Computed values

crystal & system & method & remark & decadic logarithm of the reactive sticking coefficient at 300 °C in the absence of blocking by the layer \\
\hline
conversion of Ru(acac)2(CO)$_{2}$* to co-adsorbed Ru(acac)(CO)$_{2}$* and acac* on Ru(10$\bar{1}$5) covered beforehand with 5.9 NH per nm² & 1.69 nm² cell, acac: acetylacetonate & harmonic transition-state theory on RPBE//rev-vdW-DF2 & the layer rearranges into a higher form than its reference, and a lower one may exist; the search may have missed a lower arrangement of the layer; DFT didn't follow the whole path; may be too fast, as any rise to the separated fragments isn't counted & -19.0 \\